DFT results

rev-vdW-DF2//r²SCAN+rVV10 run on a-Si3N4 with an areal density of 4.3 per nm² for NH2 and 4.3 per nm² for NH, reaction [C2H3O2]* + MoCp2H2 → H* + [C2H3O2]MoH(C5H5)2 (MoCp2H2 = bis(cyclopentadienyl)dihydridomolybdenum) at a full inhibitor layer of acetic acid (bound by AcOH + NH2* → C2H3O2* + NH3; 4.3 per nm²), supercell area of 1.16 nm² (remark: not checked against measurements; its edge-sharing tetrahedra may be unusually reactive; one patch of a glass that a learned potential made; the slab has a lower form) finished: transition-state energy referenced to the reactants at infinite separation = 2.45 eV, activation barrier from the adsorbed state = 3.19 eV, adsorbed-product state energy with respect to the isolated reactants = 0.78 eV, reaction energy to the fully separated products, referenced to the separated reactants = 1.20 eV
rev-vdW-DF2//r²SCAN+rVV10 run on clean (0001) facet of Ru, reaction Hf(NMe2)4 → C8H23HfN4* + H* (by C-H scission; Hf(NMe2)4 = tetrakis(dimethylamido)hafnium) at a full inhibitor layer of butyltrihydroxysilane (bound by Si(nBu)(OH)3 → SiC4H11O3* + ½ H2; 5.1 per nm²), less one molecule per cell,, supercell area of 1.57 nm² (remark: not checked against measurements; from a constrained structure, not a true saddle; the reference layer relaxed to a lower form) finished: transition-state energy referenced to the reactants at infinite separation = 2.32 eV, activation barrier from the adsorbed state = 2.85 eV, E_TS(inhibited) − E_TS(uninhibited), each at its best site = 5.16 eV
r²SCAN+rVV10 run on clean (0001) facet of Co, reaction [C5H14NSi]* + CoCp(CO)2 → C5H5* + [C5H14NSi]Co(CO)2* (CoCp(CO)2 = dicarbonyl(cyclopentadienyl)cobalt) at a full inhibitor layer of (dimethylamino)trimethylsilane (bound by SiMe3(NMe2) → SiC5H14N* + ½ H2; 2.0 per nm²), less one molecule per cell,, supercell area of 1.47 nm² (remark: not checked against measurements; from a constrained structure, not a true saddle) finished: transition-state energy referenced to the reactants at infinite separation = -0.25 eV, activation barrier from the adsorbed state = 2.55 eV
optB88-vdW//r²SCAN+rVV10 run on a-SiO2 with a surface OH coverage of 4.1 per nm², reaction O-H* + SiHCl3 → O-SiHCl2* + HCl, supercell area of 1.45 nm² (remark: r2SCAN+rVV10 missed its lab check on barriers; a lower path may exist; one patch of a glass that a learned potential made; the reference surface relaxed to a lower form; the slab has a lower form) finished: transition-state energy referenced to the reactants at infinite separation = 0.17 eV